DFT results

Compound & Symmetry & Theory & Remark & Formation energy [eV/atom] \\
\hline
Rb₂CdPb & Cmcm, orthorhombic & PBEsol+D3 & doubtful: it includes the strain energy of another functional's geometry & -0.14 \\
AcAuTeO6 & P312 & DFT (PBEsol) & doubtful: the cells may be in different spin or electronic states, so their differences needn't come from the stated change & -1.46 \\